When DyRh2Si2 [P4/nmm] is calculated with r²SCAN, the formation energy is -1.1 eV atom⁻¹.
When Ta₂WRu [Fm-3m] is calculated with r²SCAN, the formation energy is -0.3 eV atom⁻¹.
When Sr₂Pd₂Ge [Fdd2] is calculated with r2SCAN+rVV10, the formation energy is -0.8 eV atom⁻¹.
We ran HSE on MgBe₂Se₃ [Cc] and found that its formation energy is -1.0 eV atom⁻¹.
When Ca₄RhIn [F-43m] is calculated with r²SCAN, the formation energy is -0.4 eV atom⁻¹.
When CaO2 (I4/mmm) is measured, the formation enthalpy is -661 kJ/mol (298 K). We ran r²SCAN on CaO2 [I4/mmm] and found that its formation energy is -2.1 eV atom⁻¹.
When Cu2Sb-type MnAlGe is calculated with r²SCAN, the formation energy is -0.2 eV atom⁻¹.
When CrP2O6 [C2/c] is calculated with r2SCAN+U, the formation energy is -2.3 eV atom⁻¹.